Computed values

According to r²SCAN, TiV2CrN4 (Imma) (Imma chemical order, 46% hetero-pairs) (remark: doubtful) has a density of states within about 0.4 eV of the Fermi level of 0.415 states/eV per atom, a spin polarisation near the Fermi level of 18.05 % and a largest spin moment on one atom of 2.493 μB.
According to r2SCAN+SOC, Ta2Ir5RuSi4 (I4/mmm) has a density of states within about 0.4 eV of the Fermi level of 0.465 states/eV per atom.
At the HSE level, FeCo6Ga3 (P2_1/m) (ε = +3% along [100], all other strain components zero) shows a density of states within about 0.4 eV of the Fermi level of 0.300 states/eV per atom, a spin polarisation near the Fermi level of -20.55 % and a largest spin moment on one atom of 3.276 μB.
According to r²SCAN, InB6N4As3 (Imm2) (-2.4% biaxial strain in the (010) plane, other dimensions held) has a density of states within about 0.4 eV of the Fermi level of 0.058 states/eV per atom, an energy relative to the unstrained cell of 20.46 meV/atom and a mean in-plane stress, positive in tension of -13.58 GPa.